Formula  Space group  System  Method  Formation energy [eV per atom]  experimental value
Zr₂Nb₇Se (zirconium niobium selenide)  P4/mmm  -  r²SCAN+rVV10  -0.22  -
CdMnS₂ (cadmium manganese sulfide)  R3m  -  r²SCAN+rVV10  -0.92  -
CaRuSiH  P4/nmm  -  r²SCAN  -0.64  -
manganese(II) bromide  P1̄  -  r²SCAN+U+rVV10  -1.24  MnBr2 (hexagonal, P-3m1): formation enthalpy -384.9 kJ/mol, or -1.33 eV/atom (298 K)
scheelite-type terbium arsenate  -  -  GGA-PBE  -2.35  -
TaVB2  Amm2  no spin  r²SCAN  -0.87  -
ordered CoIn₀.₂Ga₀.₈  P4/mmm  -  r²SCAN  -0.10  -
L12 Ga₃Sc  Pm3̄m  -  GGA-PBEsol  -0.55  -
intermetallic CeRu₃Al₂  P3̄m1  -  r²SCAN  -0.56  -
Eu₃Pt₇B₂ (europium platinum boride)  R3̄m  -  GGA-PBE  -0.86  -
Rb₂KAlF₆ (rubidium potassium aluminum fluoride)  I4/m  -  GGA-PBE  -3.16  -
Zr2O3Se  P-3m1  -  r²SCAN  -3.14  -
WNi₃C (tungsten nickel carbide)  Pm3̄m  -  GGA-PBE  0.50  -
ZnCN2  R-3m  -  r²SCAN+rVV10  -0.14  -
ordered Zr₀.₅Ti₀.₅Fe₂  P3̄m1  -  r²SCAN  -0.20  -
Nb6SiB3  Amm2  -  GGA-PBE  -0.64  -
CsRbPd2F6  P4/mmm  -  r²SCAN+rVV10  -2.18  -
monoclinic double perovskite NbScSr₂O₆  -  -  r²SCAN  -3.42  -
K₃Ag₈F₆ (potassium silver fluoride)  P3̄  no spin  r²SCAN  -1.41  -
CaGeSi₃  P6₃mc  -  r²SCAN  -0.25  -
Eu₂CrTaO₆ (europium chromium tantalum oxide)  P2₁/c  -  GGA-PBE  -2.79  -
lithium iron(III) oxide  Imma  -  r²SCAN+U  -1.88  LiFeO2 (cubic, Fm-3m): formation enthalpy -769 kJ/mol (298 K)
intermetallic Co₂GaAl₄  Cmcm  -  r²SCAN  -0.37  -
Cs₂BaGe₄ (cesium barium germanide)  I4/mcm  -  r²SCAN+rVV10  -0.32  -
Li₃CaVN₃ (lithium calcium vanadium nitride)  C2/m  -  r²SCAN+rVV10  -1.06  -
intermetallic WMnCo₂  Fm3̄m  -  r²SCAN  -0.07  -
lithium thiogallate  I4̄2d  -  GGA-PBEsol  -1.04  -
KMn₂P₂ (potassium manganese phosphide)  I4/mmm  -  r²SCAN+rVV10  -0.67  -
NaAs₂F₇  Pnnm  -  r²SCAN+rVV10  -2.42  -
AlLiSCl₂  Cc  -  r²SCAN  -1.71  -
Ti₂Ta₂VC₅ (titanium tantalum vanadium carbide)  I4/mmm  -  r²SCAN  -0.79  -
Cs₂CrS₂ (cesium chromium sulfide)  P1̄  -  r²SCAN  -1.11  -